{"compound": "low-density amorphous InGaZnO4 (5.53 g/cm³)", "system": "Zn atom (bonded to 4 O; 3.42 Å from the defect) at interstitial H (charge +1; as a hydroxyl; nearest metals Zn at 2.6 Å, In at 2.7 Å, In at 2.8 Å, Ga at 3.2 Å and Ga at 3.2 Å)", "method": "HSE06 on r2SCAN geometries", "remark": "such values missed their lab check; a learned potential made the glass; includes a lasting rearrangement of the glass", "nuclear quadrupole coupling constant C_Q of ⁶⁷Zn [MHz]": 39.3}